First-principles data

Q: What does a tunnelling model on HSE06+SOC give for a-Ni0.50Si0.50/Si contact sample #3 with Si-site P in the film (site #10, neighbors 7 × Ni, 2 × Si)?
A: The common logarithm of the specific contact resistance ρc in Ω·cm² is -8.47.

Q: What does BEEF-vdW (Quantum ESPRESSO) give for oxygen on Ni(111) at -3% strain?
A: The adsorption energy of oxygen at a coverage of 1/4 ML is -2.12 eV, the Φ(1/4 ML) − Φ(clean) is 0.91 eV and the ν⊥(O) at 1/4 ML is 514 cm^-1.

Q: What does a tunnelling model on r2SCAN (VASP, relaxed, force limit: 0.01) give for the As_Si defect coordinated to 3 Ti and 3 Si at site 4 in plane 2 of Si/a-Ti0.50Si0.50 junction sample 17?
A: The common logarithm of the specific contact resistance ρc in Ω·cm² is -9.30.

Q: What does PET-MAD (a learned potential) give for the Si jump along O-Si⁴⁺-O around site 32 (Si-O-Si bond angles of 149° and 157°) in Si(110)/SiO2 interface model A strained by -0.1%?
A: The formation energy with respect to the atom in crystalline silicon is 3.25 eV and the energy after the jump minus energy before is 1.15 eV.